Simulation summary

Q: What does r2SCAN give for an O atom (bonded to 2 In, 1 Ga and 1 Zn; to 3 In, 1 Ga and 1 Zn without the defect; 3.96 Å from the defect) at an O vacancy holding one H (charge -1; as H on metal; the missing O was bonded to 1 In, 1 Ga and 2 Zn; nearest metals Ga at 1.7 Å, Zn at 2.0 Å, Zn at 2.4 Å, In at 3.1 Å and Ga at 3.2 Å) in amorphous InGaZnO4 (a-InGaZnO4) (remark: not checked against measurements; a learned potential made the glass; it may ionize in a larger cell; metals trap two of the electrons, and in HSE06 such forms are almost never as stable as charge +1; without the cell's charged background, about 0.2 eV higher per unit of positive charge; with the core hole its sign may differ)?
A: The ΔEB(O 1s, initial state) with respect to the pristine-film O average is -0.31 eV and the ΔEB(O 1s, initial state) with respect to the same site in the defect-free cell is -0.40 eV.